Q: What does LAK give for Y2ZrTaAs2 (Immm) (remark: doubtful: it includes the strain energy of another functional's geometry)?
A: The energy of mixing from YZrAs and YTaAs in the I4/mmm structure is 18.38 meV/atom.